First-principles data

InGaZnO4 in a low-density amorphous state at 5.24 g/cm³, O atom (of a hydroxyl; neighbours Ga at 1.88 Å (which has 4 O), Zn at 1.93 Å (4 O); H at 1.005 Å; 1.0 Å from the defect) at interstitial H (charge +1; as a hydroxyl; nearest metals Ga at 2.5 Å, Zn at 2.5 Å, Zn at 2.9 Å, In at 3.1 Å and In at 3.4 Å) by r2SCAN ΔSCF (remark: a learned potential made the glass; without the cell's charged background, about 0.2 eV higher per unit of positive charge) -> O 1s core-level shift (CLS) from the mean O binding energy in the pristine film 1.31 eV